r2SCAN+rVV10 predicts that C14H24FeKN8 [I4/m] has a nitrogen 2p occupation number per atom of 3.3, an occupied N 2p band centre relative to the VBM of -3.14 eV, a hydrogen 1s occupation number per atom of 0.6 and an occupied H 1s band centre relative to the VBM of -5.37 eV.
r2SCAN+rVV10 gives C12H12ClCuN4O4S4 [P-1] a chlorine 3p occupation number per atom of 1.4 and an occupied Cl 3p band centre relative to the VBM of -8.32 eV.
DFT (r2SCAN) predicts that I1 In2 O8 Tl1 [Cmmm] has an indium 5p occupation number per atom of 0.7, an occupied In 5p band centre relative to the VBM of -3.57 eV, an iodine 5p occupation number per atom of 1.4, an occupied I 5p band centre relative to the VBM of -6.39 eV, an oxygen 2p occupation number per atom of 4.9 and an occupied O 2p band centre relative to the VBM of -2.29 eV.
DFT (r2SCAN) gives ZrVCo intermetallic [Imma] a zirconium 4d occupation number per atom of 3.2, an occupied Zr 4d band center relative to the Fermi level of -2.02 eV, a vanadium 3d occupation number per atom of 4.0, an occupied V 3d band center relative to the Fermi level of -1.67 eV, a cobalt 3d occupation number per atom of 7.8 and an occupied Co 3d band center relative to the Fermi level of -2.09 eV.
r2SCAN+rVV10 gives Cl2 I2 Rb6 Se1 [C2/m] a chlorine 3p occupation number per atom of 5.8 and an occupied Cl 3p band centre relative to the VBM of -3.16 eV.
DFT (r2SCAN) predicts that Sc4RuCu2Zn [R-3m] has a scandium 3d occupation number per atom of 1.9, an occupied Sc 3d band center relative to the Fermi level of -1.90 eV, a ruthenium 4d occupation number per atom of 7.6, an occupied Ru 4d band center relative to the Fermi level of -2.09 eV, a copper 3d occupation number per atom of 9.7 and an occupied Cu 3d band center relative to the Fermi level of -3.32 eV.
DFT (r2SCAN) predicts that LaGaAl2 intermetallic [Amm2] has a lanthanum 5d occupation number per atom of 2.4, an occupied La 5d band center relative to the Fermi level of -1.89 eV, a lanthanum 4f occupation number per atom of 0.1, an occupied La 4f band center relative to the Fermi level of -1.29 eV, a gallium 4s occupation number per atom of 1.1 and an occupied Ga 4s band center relative to the Fermi level of -5.95 eV.
DFT (r2SCAN) predicts that CaLaPt [P4/mmm] has a lanthanum 5d occupation number per atom of 2.3, an occupied La 5d band center relative to the Fermi level of -2.36 eV, a lanthanum 4f occupation number per atom of 0.2, an occupied La 4f band center relative to the Fermi level of -2.56 eV, a platinum 5d occupation number per atom of 9.1 and an occupied Pt 5d band center relative to the Fermi level of -3.63 eV.
r2SCAN+rVV10 predicts that the sodium lithium tin bromide NaLiSnBr4 [Imma] has a tin 5s occupation number per atom of 2.0, an occupied Sn 5s band centre relative to the VBM of -4.99 eV, a tin 5p occupation number per atom of 1.4, a bromine 4p occupation number per atom of 5.5 and an occupied Br 4p band centre relative to the VBM of -2.34 eV.
r2SCAN+rVV10 gives the cesium yttrium cobalt selenide CsYCoSe3 [Cmcm] a cesium 5p occupation number per atom of 6.0, an occupied Cs 5p band centre relative to the VBM of -8.18 eV, an yttrium 4d occupation number per atom of 1.9, a cobalt 3d occupation number per atom of 7.5, an occupied Co 3d band centre relative to the VBM of -2.45 eV and a selenium 4p occupation number per atom of 4.9.
DFT (r2SCAN) gives the chromium protactinium oxide CrPa4O10 [P-1] a chromium 3d occupation number per atom of 4.4, an occupied Cr 3d band center relative to the Fermi level of -2.28 eV, a protactinium 6d occupation number per atom of 1.4, an occupied Pa 6d band center relative to the Fermi level of -6.84 eV, a protactinium 5f occupation number per atom of 1.6 and an occupied Pa 5f band center relative to the Fermi level of -3.94 eV.
DFT (r2SCAN) gives the barium strontium tungsten oxide BaSr2WO6 [P21/c] a barium 5p occupation number per atom of 5.8, an occupied Ba 5p band centre relative to the VBM of -10.68 eV, a tungsten 5d occupation number per atom of 3.0, an occupied W 5d band centre relative to the VBM of -3.82 eV, an oxygen 2p occupation number per atom of 5.1 and an occupied O 2p band centre relative to the VBM of -1.80 eV.
DFT (r2SCAN) gives SrVHTeO6 [P21/c] a vanadium 3d occupation number per atom of 3.0, an occupied V 3d band centre relative to the VBM of -2.94 eV, a hydrogen 1s occupation number per atom of 0.3, an occupied H 1s band centre relative to the VBM of -6.02 eV, a tellurium 5s occupation number per atom of 1.4 and an occupied Te 5s band centre relative to the VBM of -7.74 eV.
r2SCAN+rVV10 gives Sc3Bi2Te [Fddd] a tellurium 5s occupation number per atom of 1.7, an occupied Te 5s band center relative to the Fermi level of -12.75 eV, a tellurium 5p occupation number per atom of 4.7 and an occupied Te 5p band center relative to the Fermi level of -4.43 eV.
DFT (r2SCAN) predicts that Zr2Mn3Ir intermetallic [R-3m] has a zirconium 4d occupation number per atom of 3.2, an occupied Zr 4d band center relative to the Fermi level of -2.10 eV, a manganese 3d occupation number per atom of 5.6, an occupied Mn 3d band center relative to the Fermi level of -2.84 eV, an iridium 5d occupation number per atom of 8.0 and an occupied Ir 5d band center relative to the Fermi level of -3.34 eV.
DFT (r2SCAN) predicts that the calcium palladium germanide Ca4Pd4Ge3 [C2/c] has a palladium 4d occupation number per atom of 9.4, an occupied Pd 4d band center relative to the Fermi level of -3.37 eV, a germanium 4s occupation number per atom of 1.6, an occupied Ge 4s band center relative to the Fermi level of -8.78 eV, a germanium 4p occupation number per atom of 3.5 and an occupied Ge 4p band center relative to the Fermi level of -2.67 eV.
r2SCAN+rVV10 predicts that C16H17ClN2O4 [P-1] has a nitrogen 2p occupation number per atom of 3.1, an occupied N 2p band centre relative to the VBM of -4.84 eV, a chlorine 3p occupation number per atom of 5.1 and an occupied Cl 3p band centre relative to the VBM of -3.18 eV.
r2SCAN+rVV10 gives C9H16B9NO [P-1] a carbon 2p occupation number per atom of 2.8, an occupied C 2p band centre relative to the VBM of -4.68 eV, a hydrogen 1s occupation number per atom of 0.8, an occupied H 1s band centre relative to the VBM of -4.58 eV, a boron 2p occupation number per atom of 2.1 and an occupied B 2p band centre relative to the VBM of -3.57 eV.
r2SCAN+U predicts that Cl2 F1 Mn1 Rb1 [P4/mmm] has a rubidium 4p occupation number per atom of 6.0, an occupied Rb 4p band centre relative to the VBM of -9.00 eV, a manganese 3d occupation number per atom of 5.2, an occupied Mn 3d band centre relative to the VBM of -2.12 eV, a chlorine 3p occupation number per atom of 5.7 and an occupied Cl 3p band centre relative to the VBM of -1.92 eV.
r2SCAN+rVV10 gives C10H14ClMnN5O5 [P-1] a manganese 3d occupation number per atom of 5.2, an occupied Mn 3d band centre relative to the VBM of -1.71 eV, a carbon 2p occupation number per atom of 2.6, an occupied C 2p band centre relative to the VBM of -6.05 eV, an oxygen 2p occupation number per atom of 4.8 and an occupied O 2p band centre relative to the VBM of -5.00 eV.
DFT (r2SCAN) predicts that Ba3PtGa3 intermetallic [C2/m] has a barium 5p occupation number per atom of 5.9, an occupied Ba 5p band center relative to the Fermi level of -14.02 eV, a platinum 5d occupation number per atom of 9.1, an occupied Pt 5d band center relative to the Fermi level of -3.24 eV, a gallium 4s occupation number per atom of 1.5 and an occupied Ga 4s band center relative to the Fermi level of -5.83 eV.
DFT (r2SCAN) predicts that the thallium silver rhodium fluoride Tl2AgRhF6 [Fm-3m] has a thallium 6s occupation number per atom of 1.9, an occupied Tl 6s band centre relative to the VBM of -3.45 eV, a thallium 6p occupation number per atom of 0.4, an occupied Tl 6p band centre relative to the VBM of -4.49 eV, a silver 4d occupation number per atom of 9.9 and an occupied Ag 4d band centre relative to the VBM of -1.37 eV.
DFT (r2SCAN) predicts that O5 Si1 Sn1 Sr1 [C2/c] has a tin 5s occupation number per atom of 0.6, an occupied Sn 5s band centre relative to the VBM of -6.77 eV, a tin 5p occupation number per atom of 0.9, an occupied Sn 5p band centre relative to the VBM of -4.09 eV, a silicon 3p occupation number per atom of 0.9 and an occupied Si 3p band centre relative to the VBM of -3.77 eV.
DFT (r2SCAN) predicts that AgIn2Al intermetallic [R3m] has an aluminum 3p occupation number per atom of 2.1 and an occupied Al 3p band center relative to the Fermi level of -3.72 eV.